Calculated properties

- GaAlF6 (R-3): DFT (r2SCAN) ρ_calc 3.94 g/cm^3, formation energy with respect to competing phases 4 meV/atom, E_coh 4.84 eV per atom
- K3Al12O4N10 (P-42m): r2SCAN+rVV10 ρ_calc 2.41 g/cm^3, formation energy with respect to competing phases 131 meV/atom, E_coh 5.50 eV per atom, electronic DOS g(E_F) 0.11 per eV per atom
- scheelite-type hafnium germanate: DFT (r2SCAN) ρ_calc 8.44 g/cm^3, formation energy with respect to competing phases -18 meV/atom, E_coh 6.43 eV per atom
- Li3Ba4CuP4 (P63/mmc): r2SCAN+rVV10 ρ_calc 4.24 g/cm^3, formation energy with respect to competing phases 17 meV/atom, E_coh 3.72 eV per atom
- TaSbO4F2 (P32, no. 145): DFT (r2SCAN) ρ_calc 6.02 g/cm^3, formation energy with respect to competing phases 20 meV/atom, E_coh 5.45 eV per atom
- Ca5H2Si2O8 (P21/c, no. 14): DFT (r2SCAN) ρ_calc 2.68 g/cm^3, formation energy with respect to competing phases 3 meV/atom, E_coh 5.62 eV per atom
- Zr36WAl17C18 (P-6m2, no. 187): DFT (PBEsol) ρ_calc 5.66 g/cm^3, formation energy with respect to competing phases 52 meV/atom, electronic DOS g(E_F) 0.41 per eV per atom
- Li3In3SiTe4Se4 (P2, no. 3): r2SCAN+rVV10 ρ_calc 4.62 g/cm^3, formation energy with respect to competing phases 26 meV/atom, E_coh 3.32 eV per atom
- tetrapalladium sulfide (I4/mmm, no. 139): DFT (r2SCAN) ρ_calc 9.55 g/cm^3, formation energy with respect to competing phases 67 meV/atom, E_coh 4.02 eV per atom, electronic DOS g(E_F) 0.65 per eV per atom; vs observed: Pd4S (P-421c): density 10.27 g/cm³ (single crystal, 298 K)
- Mg6B14O26(SO4) (F23): DFT (r2SCAN) ρ_calc 2.97 g/cm^3, formation energy with respect to competing phases 36 meV/atom, E_coh 6.25 eV per atom
- RaLa24As23 (I422, no. 97): r2SCAN+rVV10 ρ_calc 6.85 g/cm^3, formation energy with respect to competing phases 298 meV/atom, E_coh 5.08 eV per atom, electronic DOS g(E_F) 0.35 per eV per atom
- lead selenide (Cmcm, no. 63): optB86b-vdW ρ_calc 8.32 g/cm^3, formation energy with respect to competing phases 43 meV/atom; vs observed: PbSe (rock salt, Fm-3m): density 8.26 g/cm³
- InAlF6 (P21/c, no. 14), ISPIN = 1: r2SCAN+rVV10 ρ_calc 4.28 g/cm^3, E_coh 4.83 eV per atom
- TaNbO5 (Pnma, no. 62): DFT (r2SCAN) ρ_calc 4.71 g/cm^3, formation energy with respect to competing phases 42 meV/atom, E_coh 7.03 eV per atom
- Ti3Au2C2Sb (R3m, no. 160): DFT (r2SCAN) ρ_calc 9.47 g/cm^3, formation energy with respect to competing phases 37 meV/atom, E_coh 5.48 eV per atom, electronic DOS g(E_F) 0.34 per eV per atom
- Lu4SbAs3 (R-3m, no. 166): r2SCAN+rVV10 ρ_calc 9.09 g/cm^3, formation energy with respect to competing phases 15 meV/atom, E_coh 5.35 eV per atom, electronic DOS g(E_F) 0.13 per eV per atom